DFT results

According to r2SCAN meta-GGA, a neutral missing manganese atom (v_Mn) in LiMnO4 [Cmcm] (48-atom cell) (remark: doubtful) has a net spin moment of the cell of 4.935 μB.
At the DFT-LDA level, a neutral calcium self-interstitial (Ca_i) in AsCaMn2N [Cmcm] (30-atom cell) shows a net spin moment of the cell of 0.009 μB and a largest spin moment on one atom of 2.932 μB.